Computed values

crystal  symmetry  functional  remark  energy of mixing from Na2CrO4 and Na2SO4 in the Cmcm structure [meV/atom]
orthorhombic Na$_4$CrSO$_8$  Amm2  DFT (PBE)  doubtful: it includes the strain energy of another functional's geometry  2.774